AlAs4In3 (P-43m, #215), F atom occupying an As lattice site (F_As), ordered phase of the alloy
functional: HSE06
highest stable charge: 2 e
lowest stable charge: 0.00 e

face-centered cubic Pt, Be at a substitutional site (Be_Pt)
functional: PBEsol
remark: this method missed its lab check
relaxation volume: -4.9 Å³
slope of the formation energy with tensile biaxial strain in the (111) plane: 69 meV/%
slope of the formation energy with tensile strain under uniaxial stress along [100]: 15 meV/%

reaction Ti(N(CH3)2)4* → Ti(N(CH3)2)3* + N(CH3)2* on Al-terminated γ-TiAl(110)
functional: optB88-vdW//rev-vdW-DF2
remark: the same calculation in rev-vdW-DF2 missed its lab check
activation barrier from the adsorbed reactant: 0.10 eV
energy of the transition state relative to the gas-phase reactant: -1.63 eV

the reaction WO2Cl* → WO2* + Cl* on Si-terminated tetragonal WSi2(112)
functional: rev-vdW-DF2
remark: this method missed its lab check; the saddle has no imaginary mode on a rigid slab; the surface itself rearranges
activation barrier from the adsorbed reactant: 0.35 eV

encounter complex in the gas-phase protolytic reaction of PtCl2(CO)2 with HCOOH yielding Pt(HCOO)Cl(CO)2 and HCl, multiplicity: singlet
functional: PBE0-D3(BJ)//ωB97X-D3(BJ)
remark: not checked against measurements
enthalpy at 298 K relative to the separated reactants: -36.1 kJ/mol

cyclo[CH(SiI3)CHCHCHCH]* on Si-terminated TaSi2(10-12)
functional: rev-vdW-DF2
remark: this method missed its lab check
adsorption energy (negative if bound): -1.48 eV
formation energy (against HI(g), SiH4(g), CH4(g) and H2(g)): 2.33 eV

adsorbed CH3CH2CH2C on the Ru/Si-terminated (110) surface of CsCl-type RuSi
functional: r2SCAN+rVV10//rev-vdW-DF2
remark: the same calculation in rev-vdW-DF2 missed its lab check
formation energy (against CH4(g) and H2(g)): 3.42 eV

gaseous IrH2F2⁺, triplet, rearranged, cation of: difluorodihydridoiridium
functional: B2GP-PLYP-D3(BJ)//ωB97X-D3(BJ)
remark: the singlet is spin-contaminated, so the true gap is probably about twice this
electronic energy of the singlet relative to the triplet: 0.30 eV

amorphous In-Ga-Zn oxide (In:Ga:Zn = 2:1:1), metal with a share of the trapped electrons at an O vacancy holding one H (charge -1; with two electrons trapped on metals)
functional: LAK ΔSCF on r2SCAN geometries
remark: not checked against measurements; a learned potential made the glass; without the cell's charged background, about 0.2 eV higher per unit of positive charge; some sites may ionize in a larger cell; some sites aren't minima in HSE06; some sites include a lasting rearrangement of the glass; most sites are probably less stable than at charge +1
core-level Ga 2p binding-energy shift (relative to its element's mean in the defect-free film, mean over 7 sites where that is Ga): -0.57 eV
core-level Ga 2p binding-energy shift (relative to its element's mean in the defect-free film, lowest of 7 sites where that is Ga): -1.13 eV
core-level Ga 2p binding-energy shift (relative to its element's mean in the defect-free film, highest of 7 sites where that is Ga): 0.04 eV

the gas-phase dissociative ionization e⁻ + VS → V⁺ + S + 2 e⁻
functional: PBE0-D3(BJ)//ωB97X-D3(BJ)
remark: not checked against measurements
thermochemical threshold energy at 0 K: 11.07 eV

loss of one H atom from adsorbed SiH4 to the Mo(111) surface, leaving SiH3* and H*
functional: rev-vdW-DF2
remark: this method missed its lab check; it probably has a faster way to split; no saddle was found on the path
energy of the proposed path's top above the adsorbed reactant: 0.00 eV
energy of the proposed path's top relative to the gas-phase reactant: -1.35 eV

Al-terminated Al3Ta(110) with an adlayer of H atoms, simulation cell of 1.4 nm² in the surface plane
functional: optB88-vdW//rev-vdW-DF2
remark: not checked against measurements; lies above a mixture of thinner and denser layers in rev-vdW-DF2
mean formation energy per adsorbate (4.3 per nm², against H2(g)): -0.11 eV